Ge2Nb2N5 [#164] was studied in r2SCAN, where its formation enthalpy equals -0.6 eV/atom. Within HSE06+D3, CuGaSi2P4 [I-42m] is found to have a formation enthalpy of -0.3 eV/atom. Within r2SCAN+rVV10, BiLi3Te [#139] is found to have a formation enthalpy of -0.8 eV/atom. Within r2SCAN+U, VO5As [#5] is found to have a formation enthalpy of -1.8 eV/atom. Within r2SCAN+U, W4Si3O16 [#81] is found to have a formation enthalpy of -2.4 eV/atom. Ti3ZrCa4Si4O20 [#2] was studied in PBE0, where its formation enthalpy equals -3.2 eV/atom. Within HSE06, Sb4B2O9 [#4] is found to have a formation enthalpy of -1.7 eV/atom. Within r2SCAN, Ca2GeSi [Amm2] is found to have a formation enthalpy of -0.7 eV/atom.